Simulation summary

GaxAl1−xSb (x = 0.889) (No. 216), random substitutional alloy; r2SCAN+rVV10; formation energy from the elements: -0.2 eV per atom
1T-TiTe2; r2SCAN+rVV10; formation energy from the elements: -0.8 eV per atom; vs expt.: formation enthalpy = -50.9 kcal/mol
orthorhombic MgGeN2 (Pna21); r²SCAN; formation energy from the elements: -0.7 eV per atom
LaCuxAl1−xO3 (x = 0.125) (No. 167), random substitutional alloy; r²SCAN; formation energy from the elements: -3.4 eV per atom
Y3TaO7 (C2221); r²SCAN; formation energy from the elements: -3.7 eV per atom
Al3NiC3 (No. 166), random substitutional alloy; r²SCAN; formation energy from the elements: 0.1 eV per atom
orthorhombic Br1 Hg2 P1 (No. 51); r2SCAN+rVV10; formation energy from the elements: -0.3 eV per atom
monoclinic Br2 Cl2 Nb1 O1 Rb1 (No. 5); r2SCAN+rVV10; formation energy from the elements: -1.9 eV per atom
monoclinic Mo1 O6 Ta2 (No. 12); r²SCAN; formation energy from the elements: -2.6 eV per atom
(VxCr1−x)2WO6 (x = 0.25) (No. 136), random substitutional alloy; r2SCAN+U; formation energy from the elements: -2.3 eV per atom
Sn1−xCx (x = 0.067) (No. 227), random substitutional alloy; r²SCAN; formation energy from the elements: 0.2 eV per atom
B1 SrSe; r2SCAN+rVV10; formation energy from the elements: -2.4 eV per atom; vs expt.: formation enthalpy = -387 kJ/mol (cubic)
Mg(TaxBi1−x)2O6 (x = 0.25) (No. 136), random substitutional alloy; r²SCAN; formation energy from the elements: -1.8 eV per atom
cubic Au3 Ca1 Ga1 (No. 205); r²SCAN; formation energy from the elements: -0.6 eV per atom
ZnGexSi1−xAs2 (x = 0.357) (No. 122), random substitutional alloy; r²SCAN; formation energy from the elements: -0.3 eV per atom
monoclinic Br1 Gd1 I2 (No. 12); r2SCAN+rVV10; formation energy from the elements: -1.8 eV per atom